DFT results

amorphous InGaZnO4 of low density (5.24 g/cm³), O atom (bonded to 1 In, 1 Ga and 2 Zn; 2.77 Å from the defect) at an O vacancy holding two H (charge 0; as two H on metals; the missing O was bonded to 2 In and 1 Ga; nearest metals Ga at 1.8 Å, In at 2.3 Å, In at 2.4 Å, Ga at 3.2 Å and Ga at 3.4 Å) by LAK on r2SCAN geometries (remark: such values missed their lab check; a learned potential made the glass) => C_Q (e²qQ/h) of ¹⁷O 4.51 MHz